First-principles data

subsurface C interstitial in Mo(110), 1.8 C atoms/nm², most stable site 2.15 to 4.3 Å deep
functional: rev-vdW-DF2
C vib. freq. (fixed host, min. of 3 modes): 518 cm-1
C local vibrational mode (LVM) frequency, middle of three, host frozen: 537 cm-1
highest of the three C normal-mode frequencies in a rigid host: 859 cm-1

clean (111) facet of Cu, SiH2I2 adsorbed on a full inhibitor layer of aniline (bound by aniline → C6H6N* + ½ H2; 5.4 per nm²), 1.48 nm² cell, gas at 10 Pa
functional: transition-state theory on rev-vdW-DF2//r2SCAN+rVV10
remark: not checked against measurements; with estimated vibrations
common logarithm of the fraction of sites occupied by the intact molecule at equilibrium at 400 °C, disregarding reactions: -11.6

first intermediate in the cleavage of the Si–O bond of the SiO₂ cluster model Si(OH)F₂-OSiH₃ by HF₂⁻ in water, 6 further explicit waters, etchant at 1 mol/L, associative path; at this point: adduct
functional: B3LYP-D4/C-PCM
distance between the central Si and the leaving O: 1.675 Å

gadolinium- and germanium-doped Pca2_1 Hf₀.₅Zr₀.₅O₂ with the two dopants on 6.25% and 3.12% of the cation sites respectively and 1.56% of the O sites vacant for charge compensation, stress-free, one quasi-random Zr15Hf14Gd2GeO63 cell, lowest unconstrained path found for polarization reversal in 32 formula units
functional: DFT-LDA
remark: not checked against measurements
switching barrier E_b: 28.3 meV per formula unit

ZrO₂:(Y,Ta) in the polar Pca2₁ phase, on 3.12% and 3.12% of cation sites respectively, stress-free, one quasi-random Zr30YTaO64 cell, uniform polarization reversal with the polar and spacer layers swapping roles
functional: HSE06 on r2SCAN+rVV10 geometries
remark: the band's highest image may be no saddle; another path to the same state is lower
calculated energy gap (at the transition state): 5.87 eV

B-Ta₂O₅, Se(O), on the 8f site with 2 Ta neighbours at a mean 1.92 Å
functional: DD-RSH-CAM
remark: a further charge may be stable
highest stable charge state: 6 e
lowest charge state that is stable: 0.00 e

bare Ru(0001), reaction Ru(C6H6)(chd) → C12H13Ru* + H* (by C-H scission; Ru(C6H6)(chd) = (benzene)(1,3-cyclohexadiene)ruthenium) at a full inhibitor layer of acetylacetone (enol) (bound by Hacac → C5H7O2* + ½ H2; 2.5 per nm²), 1.57 nm² cell
functional: rev-vdW-DF2//r2SCAN+rVV10
remark: not checked against measurements; an unconfirmed saddle; the inhibitors move aside, over an unknown barrier
transition-state energy referenced to the reactants at infinite separation: 0.44 eV
activation barrier from the adsorbed state: 1.20 eV
E_TS(inhibited) − E_TS(uninhibited), each at its best site: 3.06 eV

the gas-phase dissociation MoF2(OH) → MoF(OH) + F
functional: r2SCAN-D4//ωB97X-D3(BJ)
remark: not checked against measurements
dissociation energy at 0 K: 5.54 eV

OH-terminated amorphous SiO₂ (4.1 OH nm⁻²), band of the rock of CH3 bonded to N (mixed with the antisymmetric N-C stretch of CH3 bonded to N; the 4th highest in wavenumber of 4 such; one mode per cell) at the reacting site before the step O-H* + O-SiMe2(NMe2)* → (O)2SiMe2* + HNMe2 (earlier: SiMe2(NMe2)2 binds at O-H and loses NMe2 as HNMe2), 1.5 nm² cell
functional: rev-vdW-DF2
remark: not checked against measurements; one small patch, and a learned potential made the glass
IR intensity per cell from the dynamic dipole normal to the surface: 6.6 km/mol

amorphous InGaZnO4 of low density (5.24 g/cm³), Ga atom (with a share of the trapped electrons; neighbours O at 1.87, 1.89 and 1.92 Å; nearest metal Zn at 2.46 Å; 3.07 Å from the defect) at interstitial H (charge -1; as a hydroxyl; nearest metals Zn at 2.7 Å, In at 2.7 Å, Ga at 3.0 Å, Ga at 3.1 Å and In at 3.2 Å)
functional: LAK ΔSCF on r2SCAN geometries
remark: not checked against measurements; a learned potential made the glass; metals trap two of the electrons, and in HSE06 such forms are almost never as stable as charge +1; includes a lasting rearrangement of the glass; without the cell's charged background, about 0.2 eV higher per unit of positive charge
ΔE_B(Ga 2p) with respect to the pristine-film Ga average: -0.25 eV

C (space group #227), in shear on (110) along [1-10], other stresses relaxed
functional: r²SCAN
remark: not checked against measurements; another distortion may set in much earlier
critical engineering shear strain at the stress peak: 40.2 %

β-Si₃N₄(0001) with surface densities of 6.0 nm⁻² for NH₂ and 6.0 nm⁻² for NH, band of the N-H stretch of hydrogen-bonded NH bonded to two Si (the higher in wavenumber of 2 such; one mode per cell) at the reacting site after the step N-H* + SiH2I2 → N-SiH2I* + HI, 1.5 nm² cell
functional: r2SCAN+rVV10
remark: the product may have lower forms
mean bond length ⟨r⟩ of the stretching bonds: 1.025 Å
longitudinal interatomic force constant (Cartesian IFC) of the bond: 36.5 eV/Å²
H-bond contact distance between H and N: 2.13 Å

gas-phase reaction SiI3OC(CH3)(CHC(CH3)(O)) → CH3C(O)CHCCH2 + SiI3OH
functional: optB88-vdW//PBE0-D3(BJ)
remark: the same calculation in ωB97M-V missed its lab check on main-group barriers
single-step activation enthalpy at 298 K: 271.3 kJ mol⁻¹

(100) surface of HfF₄, reaction Hf* + F* + Hacac(g) → Hf(acac)* + HF(g) at a top Hf atom (originally bonded to 6 F), 1.52 nm² cell
functional: r2SCAN+rVV10
remark: not checked against measurements
ΔE of ligand uptake: -1.25 eV

polar dissociation of an isolated TiF₄(C₂H₄) molecule to TiF₃(C₂H₄)⁺ and F⁻ by electron impact
functional: B2GP-PLYP-D3(BJ)//ωB97X-D3(BJ)
remark: not checked against measurements
thermodynamic threshold (T = 0 K): 9.68 eV

gas-phase dissociative ionization e⁻ + RuCpH(CO)2 → RuH(CO)2⁺ + Cp + 2 e⁻
functional: ωB97M-V//ωB97X-D3(BJ)
remark: not checked against measurements
thermodynamic threshold (T = 0 K): 11.86 eV

product complex of the gas-phase ligand exchange Pt(CH3)2(cod) + BH3 → PtH(CH3)(cod) + BH2CH3, singlet; cod: 1,5-cyclooctadiene
functional: ωB97X-D3(BJ)
B–C distance (bond formed in the reaction): 1.61 Å
Mayer bond index of the B-C bond that the reaction creates: 1.14

clean (110) facet of W, bis(cyclopentadienyl)dimethylhafnium adsorbed on a full inhibitor layer of trimethoxy(propyl)silane (bound by Si(nPr)(OMe)3 → SiC5H13O2* + CH2O* + ½ H2; 2.0 per nm²), less one molecule per cell,, 1.48 nm² cell
functional: r2SCAN+rVV10
remark: not checked against measurements; the reference layer relaxed to a lower form
adsorption energy for molecular (undissociated) adsorption, negative if favourable: -1.86 eV

tetragonal (P42/nmc) ZrO₂ with Si on 12.5% of the cation sites, the dopants occupying adjacent cation planes in turn, normal to the b axis of the polar phase, stress-free, Zr28Si4O64 cell
functional: r2SCAN+rVV10
average Bader charge of Si: 3.31 e
average Bader charge of Zr: 2.70 e
average Bader charge of O: -1.39 e

2H-WS₂ (P63/mmc) containing 2.3×10²¹ cm⁻³ substitutional Ta_W defects (12.5% of W sites), bulk layered crystal, periodic array of neutral dopants, at the undoped r2SCAN+rVV10 lattice, no spin-orbit coupling
functional: r2SCAN on r2SCAN+rVV10 geometries
remark: not checked against measurements
depth of the Fermi level below the VBM (pristine host, same hole density, compensating jellium): 0.725 eV

atomic C adsorbed on Al-terminated Al3Ta(110)
functional: optB88-vdW//rev-vdW-DF2
remark: the same calculation in rev-vdW-DF2 missed its lab check
reaction energy of formation from gaseous CH₄ and gaseous H₂: 2.51 eV

amorphous In-Ga-Zn oxide (In:Ga:Zn = 10:1:1), In atom (neighbours O at 2.10, 2.12, 2.18, 2.22, 2.28 and 2.43 Å; nearest metal Zn at 3.14 Å), defect-free, quenched sample 3
functional: LAK ΔSCF on r2SCAN geometries
remark: not checked against measurements; a learned potential made the glass
ΔE_B(In 3d) with respect to the pristine-film In average: 0.03 eV

electron-impact cracking of CH₂FCN gas to CH₂CN⁺ + F + 2e⁻, parent molecule: fluoroacetonitrile
functional: PBE0-D3(BJ)//ωB97X-D3(BJ)
thermodynamic threshold (T = 0 K): 14.43 eV

SiCl₂SiCl₃ adspecies on the Si termination of tetragonal WSi₂(112)
functional: rev-vdW-DF2
remark: some starts fell apart, so it may be short-lived
q_ads (Bader): -0.27 e
ΔΦ upon adsorption (1 adsorbate per 1.24 nm²): 0.37 eV
maximum harmonic vibrational wavenumber of the adsorbate: 573 cm-1

gaseous CH3NHNH
functional: ωB97M-V//ωB97X-D3(BJ)
remark: not checked against measurements
adiabatic ionisation potential (AIP): 7.00 eV

Rh(cyclo[C(CHCH3)CHCHCHCH])(chd) adsorbed on Rh(211), chd: 1,3-cyclohexadiene
functional: r2SCAN+rVV10//rev-vdW-DF2
remark: the same calculation in rev-vdW-DF2 missed its lab check; some starts fell apart, so it may be short-lived; the slab's lower magnetic state isn't used
formation energy, ΔE_form, using solid Rh, CH₄ gas and H₂ gas as references: 10.35 eV

magnesium oxide (MgO) (space group #225), C(O), charge -1, spin 1/2, about D3d symmetry, nucleus: O with 6 Mg at 2.10 to 2.11 Å, 5.95 Å from the atom with the most spin, mean of 6 alike
functional: HSE
oxygen-17 hyperfine interaction tensor eigenvalue closest to zero: -0.20 MHz
principal component of A(¹⁷O) with the second-largest magnitude: -0.23 MHz
¹⁷O A-tensor eigenvalue of largest magnitude: -0.75 MHz
core contribution to the ¹⁷O Fermi contact term: 0.10 MHz

gaseous Pt(acac)2⁻, doublet, anion of: bis(acetylacetonato)platinum
functional: ωB97X-D3(BJ)
Hirshfeld charge on Pt: 0.36 e
least positive Hirshfeld charge on one acetylacetonato ligand: -0.96 e
most positive Hirshfeld charge on one acetylacetonato ligand: -0.40 e
spin population (Hirshfeld) of the platinum atom: 0.02
lowest Hirshfeld spin population on one acetylacetonato ligand: 0.01
highest Hirshfeld spin population on one acetylacetonato ligand: 0.97

gaseous Se2, name: diselenium
functional: ωB97M-V//ωB97X-D3(BJ)
remark: the singlet is spin-contaminated, so the true gap is probably about twice this
relative electronic energy of the singlet (triplet = 0): 0.23 eV

wurtzite GaN alloyed with Sr and Ti at 12.5% and 12.5% of the cation sites, respectively, stress-free, one quasi-random Ga36Sr6Ti6N48 cell, single domain
functional: r2SCAN+rVV10
clamped-ion contribution to the piezoelectric constant e33: -0.89 C/m²
piezoelectric tensor component e33, internal-displacement contribution: 1.76 C/m²
C33 (clamped-ion): 380 GPa

MeOH adsorbed on Ge(100)-(2×1), with one Cl on each dimer atom, coverage 0.78 per nm², intact
functional: r2SCAN+rVV10
surface deformation energy: 0.17 eV
deformation energy of the adsorbate: 0.02 eV
interaction energy between the deformed adsorbate and the deformed surface: -0.58 eV
nonlocal dispersion component of E_ads: -0.21 eV
change in zero-point energy upon adsorption: 0.06 eV
maximum harmonic frequency of the adsorbate: 3727 cm-1

hydroxylated monoclinic HfO2(001), with 7.6 bridging OH per nm², O atom (in C2H3O2; bonded to C; accepting 2 H bonds from O) of reacted acetic acid (split into C2H3O2 (on Hf) and H (on O)), coverage 0.95 per nm²
functional: HSE06 ΔSCF on r2SCAN+rVV10 geometries
remark: not checked against measurements; other products may be lower
E_B(O 1s) − E_B(O 1s, O bonded to C in AcOH gas): -1.51 eV